DFT results

rearranged bare monoclinic HfO2(001) after adsorption of 2.8 HF/nm², reaction HF(g) → HF(surface, split or whole), periodic surface cell, 1.05 nm² in area by RPBE//r2SCAN+rVV10 (remark: not checked against measurements; a rebuilt layer, which a real surface needn't reach) → ΔE_r averaged over coverage from 0 to this value -1.69 eV, avg. reaction energy, initial coverage 0.9 nm⁻², final coverage as stated -1.41 eV
low-density a-InGaZnO4 (ρ = 5.24 g/cm³), In atom (bonded to 5 O; 3.74 Å from the defect) at an O vacancy holding one H (charge +1; as H on metal; the missing O was bonded to 1 In, 1 Ga and 1 Zn; nearest metals Ga at 1.5 Å, Zn at 2.4 Å, In at 3.3 Å, Zn at 3.4 Å and Zn at 3.4 Å) by r2SCAN (remark: such values missed their lab check, which had only other elements; a learned potential made the glass) → ¹¹⁵In nuclear quadrupole coupling constant (C_Q) 216 MHz, electric field gradient asymmetry parameter 0.79
gas-phase dissociation ZrCpF2 → ZrF2 + Cp by ωB97M-V//ωB97X-D3(BJ) (remark: not checked against measurements; a ground state's spin is unsure) → bond dissociation energy at 0 K 4.69 eV
bare copper(111), reaction [C2H5S]* + Ru(tmm)(CO)3 → [C2H5S]Ru(tmm)(CO)2* + CO (Ru(tmm)(CO)3 = tricarbonyl(trimethylenemethane)ruthenium) at a full inhibitor layer of ethanethiol (bound by EtSH → C2H5S* + ½ H2; 6.1 per nm²), less one molecule per cell,, 1.48 nm² supercell, gas pressure 10 Pa by transition-state theory on rev-vdW-DF2//r2SCAN+rVV10 (remark: not checked against measurements; from a constrained structure, not a true saddle; with estimated vibrations) → lg(r_net / s⁻¹) per site, competing pathways excluded, T = 150 °C -20.9, lg(r_net / s⁻¹) per site, competing pathways excluded, T = 250 °C -17.0, lg(r_net / s⁻¹) per site, competing pathways excluded, T = 350 °C -14.4
interstitial H near the interface of amorphous Hf0.5Zr0.5O2 on amorphous SiO2, 1.3 Å into the amorphous SiO2 from interface 1, bonded to 1 O at charge +1, bonded to 1 Si at charge -1, Fermi level at the VBM of amorphous Hf0.5Zr0.5O2, against H2 molecules by HSE06 (remark: one site in one model; not checked against measurements) → formation energy, charge state +1 -3.30 eV
HfO2/Ge(001) stack, Hf atom (bonded to 6 O at 2.01 to 2.34 Å; 5.9 Å into the amorphous HfO2 from the interface) in a stack by HSE06 (remark: one small model of the interface) → IAO-derived net atomic charge q(Hf) in the ground state 1.61 e
amorphous InZnO_x (In/Zn = 1/1), O atom (bonded to 2 In and 2 Zn; 3.08 Å from the defect) at an O vacancy (charge 0; the missing O was bonded to 2 In and 1 Zn; nearest metals In at 1.7 Å, Zn at 1.7 Å, In at 1.8 Å, Zn at 3.4 Å and Zn at 3.5 Å) by HSE06 on r2SCAN geometries (remark: such values missed their lab check; a learned potential made the glass) → ¹⁷O quadrupolar coupling constant C_Q -2.92 MHz
clean C54-TiSi2(001), S atom (bonded to H and C, and to Ti of the surface) of intact adsorbed MeSH, adsorbed at an areal density of 0.64/nm² by r2SCAN+rVV10 (remark: the thin slab distorts; the surface is metastable, as it has a lower form) → length of the S–H bond 1.35 angstrom, length of the S–C bond 1.82 angstrom, S–Ti bond length to the surface 2.57 angstrom, height above the topmost non-hydrogen atom of the adsorbate-free surface 2.6 angstrom
gaseous BH2(NMe3)⁺, singlet, cation of: dihydrido(trimethylamine)boron by ωB97X-D3(BJ) → B partial atomic charge (Hirshfeld) 0.29 e, charge from Hirshfeld population analysis on each terminal H bound to the central B -0.02 e, Hirshfeld charge on the trimethylamine ligand 0.75 e
amorphous indium gallium zinc oxide with an atomic ratio of In:Ga:Zn = 5:1:3, O atom (neighbours In at 2.10 Å (which has 6 O), In at 2.11 Å (6 O), Zn at 2.20 Å (4 O), Zn at 2.22 Å (4 O); 2.58 Å from the defect) at interstitial H (charge -1; as H on metal; nearest metals Zn at 1.7 Å, Zn at 1.8 Å, Zn at 1.9 Å, In at 3.3 Å and In at 3.3 Å) by r2SCAN (remark: such values missed their lab check; a learned potential made the glass; usually not the lowest form at this charge; the sign means little, as η is near 1) → ¹⁷O quadrupolar coupling constant C_Q -3.86 MHz, electric field gradient asymmetry parameter 0.94
Si dangling bond (backed by two Ge and one O) with added CH3 near the interface of HfO2/SiO2 on Si0.75Ge0.25(001) strained to Si, lower Si0.75Ge0.25 (001) face against SiO2, interface 4, 0.4 Å into Si0.75Ge0.25 by r2SCAN (remark: one site in one model; shallow levels aren't counted; a lower structure may be missing) → stable charge state for E_F from E_V to E_C in Si0.75Ge0.25 0.00 e
tetragonal Al4Ca [I4/mmm], anti-site disordering, LRO parameter 0.00, ordered = 1, random = 0 by r2SCAN on PBEsol geometries (remark: the lattice partly rebuilt itself on relaxing; a cell changed shape, which a film might not allow) → electronic density of states at the Fermi energy, N(E_F) 0.40 states/(eV atom), ΔE per atom with respect to the ideal crystal 0.138 eV per atom
TiBr4 on the Si(100)-(2×1):H surface, one H on every dimer atom, 0.85 intact molecules per nm² by RPBE-D3//r2SCAN+rVV10 (remark: not checked against measurements) → adsorption energy (negative if bound) -0.46 eV
SiCl3CH3* → SiCl2CH3* + Cl* on W(110) by harmonic transition-state theory on RPBE//rev-vdW-DF2 (remark: the reactant is unbound in this method, so this means little) → log10(k_f/s⁻¹) at 200 °C 7.7, log10(k_f/s⁻¹) at 300 °C 8.5, log10(k_f/s⁻¹) at 400 °C 9.1
beta-N4Si3 [P63/m], substitutional B impurity at the Si site, atoms exchanged with reservoirs of the pure elements by rev-vdW-DF2 with HSE06 band edges (remark: not checked against measurements) → formation energy (E_F = E_g/2) 0.67 eV, ground-state defect charge for E_F − E_V = E_g/2 -1 e
SiMe3(NMe2) adsorbed on amorphous SiO2 with 4.1 Si-CH3 per nm², 0.69 intact molecules per nm² by rev-vdW-DF2//r2SCAN+rVV10 (remark: not checked against measurements; one small patch, and a learned potential made the glass) → adsorption energy (negative if bound) -0.58 eV
rutile TiO2 with 3 Sn for Ti in 8 formula units, one quasi-random cell, stress-free, space group C2, the ideal rutile cell's axes a ≤ b, single domain at 0 K and fixed strain by PBEsol (remark: the same calculation in r2SCAN+rVV10 missed its lab check; functionals give different space groups; the cell is polar, so this may be a frozen ferroelectric's response; undoped rutile TiO2 comes out much too soft) → isotropic average of the static dielectric tensor 49.3, total (electronic + ionic) dielectric constant along a 50.3, b-axis static k value 50.3, static ε_r along c 47.4
T-phase (P42/nmc) Hf0.5Zr0.5O2 (001) film with 6 layers of metal ions and vacuum on both sides, indices in the a, b, c = 3.6, 3.6, 5.2 Å setting, Hf/Zr alternating plane by plane, adsorbate-free by r2SCAN+rVV10 (remark: not checked against measurements) → ⟨d_M–O⟩ for surface μ_2-O 2.02 angstrom, average q_Bader of surface O bound to 2 cations -1.27 e, ⟨d_M–O⟩ for surface μ_4-O 2.25 angstrom, average q_Bader of surface O bound to 4 cations -1.33 e
bare TiN(100), reaction [C6H6N]* + WF6 → F* + [C6H6N]WF5 at a full inhibitor layer of aniline (bound by aniline → C6H6N* + ½ H2; 4.5 per nm²), 1.78 nm² cell, gas at 10 Pa by transition-state theory on rev-vdW-DF2//r2SCAN+rVV10 (remark: not checked against measurements; from a constrained structure, not a true saddle; other bonds change too; the top may be a constrained point on the way into the layer; with estimated vibrations) → log10[k(400 °C)/s⁻¹] for the adsorbed precursor state reacting -2.9
In-doped ZnO (P63mc, 2.08% of Zn sites substituted, 8.8×10²⁰ cm⁻³), periodic neutral impurities, r2SCAN lattice of the undoped host, spin-orbit coupling neglected by TASK on r2SCAN geometries (remark: not checked against measurements) → energy shift of the top of the valence band on doping, with the cores of the host atoms lined up -0.013 eV, retained spectral weight at the valence band maximum (VBM) 96 %, In share of the VB edge 0.1 %, ΔE_C on doping (host-core aligned) -0.157 eV, spectral weight P_Km(k) of the conduction band edge state 98 %, atom-projected weight of In at the conduction band edge E_C 5.1 %
C2H5 on Mo/N-terminated β-Mo2N(001) by rev-vdW-DF2 → Bader net charge Q_ads -0.40 e, ΔΦ (after minus before adsorption) at one adsorbate per 1.08 nm² -0.15 eV, highest harmonic vibrational frequency of the adsorbate 2959 cm⁻¹
H-terminated Si0.5Ge0.5(001)-(2×1) at the in-plane lattice parameter of Si (−2.0% strain), reaction H* + H* → H2(g) (recombinative desorption) at the two atoms of one dimer (Ge-H and Ge-H), slab model with a 2.36 nm² lateral cell by r2SCAN+rVV10 (remark: one random arrangement of the alloy; other bonds change too; the surface rearranged as it relaxed) → R(H-H) in the transition-state geometry, new bond 1.06 angstrom, TS bond length of the shorter of the two Ge–H bonds that are cleaved 1.72 angstrom, transition-state interatomic distance of the Ge–H bond broken in the reaction, larger of two values 2.01 angstrom, lower bound on ν‡ (imaginary mode, absolute value) 1188 cm⁻¹
single Ta atom on freestanding pristine monolayer 1H-NbS2, at the top of the penetration barrier by rev-vdW-DF2 → normal distance to the central plane of the 2D layer 1.03 angstrom, Bader partial charge of tantalum 1.63 e, m_Hirshfeld(Ta) 0.00 μB, spin moment of the whole cell (N↑ − N↓) 0 μB, closest Ta–S distance 2.25 angstrom, closest Ta–Nb distance 2.84 angstrom
Ru(C2H4)Cp(CO)2 adsorbed on Ru(10-15) by optB88-vdW//rev-vdW-DF2 (remark: the same calculation in rev-vdW-DF2 missed its lab check; some starts fell apart, so it may be short-lived) → ΔE_form (ref. Ru(s), CH4(g), H2O(g), H2(g)) 6.94 eV
a-SiO2 of ordinary density, built by bond switching, containing one interstitial Li atom, charge state +1, E_F at midgap, averaged over the lowest-energy site of each cell by PBEsol on r2SCAN geometries (remark: not checked against measurements; the glass is a bond-switching model) → insertion energy relative to bulk Li -1.67 eV, solution energy relative to a free Li atom -3.35 eV
reaction [RuF4(H2O)2]⁻ + F⁻ ⇌ [RuF5(H2O)]²⁻ + H2O in aqueous solution by r2SCAN-D4/SMD//B3LYP-D4 with 12 explicit outer waters (remark: the same calculation in ωB97M-V/SMD missed its lab check; the method's mean absolute error on like measurements is 1.9 log units) → log₁₀ K_bind (25 °C) -4.8
cubic Ir [Fm-3m], sheared along [1-10] on (111), cell otherwise free to relax by r2SCAN → Ir–Ir distance for the most elongated Ir–Ir neighbor pair under 0% shear strain 2.718 angstrom, Ir–Ir distance for the most elongated Ir–Ir neighbor pair under 1.4% shear strain 2.733 angstrom, Ir–Ir distance for the most elongated Ir–Ir neighbor pair under 3.5% shear strain 2.758 angstrom, Ir–Ir distance for the most elongated Ir–Ir neighbor pair under 7% shear strain 2.805 angstrom, Ir–Ir distance for the most elongated Ir–Ir neighbor pair under 10.5% shear strain 2.858 angstrom
dissociation of cyclic CH(SiI)CHCHCHCH* into (Cp)* + SiI* on Si-terminated NiSi2(111) by harmonic transition-state theory on optB88-vdW//rev-vdW-DF2 (remark: the same calculation in rev-vdW-DF2 missed its lab check on barriers) → log10(k_f/s⁻¹) at 200 °C 9.3, log10(k_f/s⁻¹) at 300 °C 10.1, log10(k_f/s⁻¹) at 400 °C 10.7, log10 of the site-normalized backward rate constant in s⁻¹ at unit coverages, 300 °C 9.7
GaN(10-10), with one OH on each top Ga and one H on each top N, etch step *Ga + *OH + HF(g) + HF(g) → *Ga-F + HF(g) + H2O(g) (HF turning OH into H2O, with a second HF as the proton's relay), 0.99 nm² cell by HSE06-D3(BJ)//r2SCAN+rVV10 (remark: not checked against measurements) → ΣE(isolated products) − ΣE(isolated reactants) -0.20 eV, energy of the adsorbed products relative to the separated reactants -1.25 eV, energy cost of releasing both volatile products from the surface into the gas phase 1.04 eV
Bi-doped 3C-SiC (F-43m) with 6.25% of the Si sites substituted (3.0×10²¹ cm⁻³), periodic neutral impurities, r2SCAN lattice of the undoped host, spin-orbit coupling neglected by LAK on r2SCAN geometries (remark: the same calculation in HSE06 missed its lab check) → m*_e,opt of the undoped host in the RBA at matched carrier density 0.419 mₑ, bare plasma frequency ω_p of the pristine host under rigid-band n-type doping to the same carrier density 3.15 eV
bare Pt(111), reaction MoO2Cl2 → MoO2Cl* + Cl* at a full inhibitor layer of acetylacetone (enol) (bound by Hacac → C5H7O2* + ½ H2; 2.4 per nm²), 1.67 nm² cell by r2SCAN+rVV10 (remark: not checked against measurements; the inhibitors move aside, over an unknown barrier) → ΔE_rxn (separated reactants → adsorbed products) -1.01 eV
tin in place of an tungsten atom in amorphous WN, averaged over sites by PBEsol on r2SCAN geometries (remark: not checked against measurements; a learned potential made the glass) → substitution energy with bulk Sn and bulk W as reference states 2.48 eV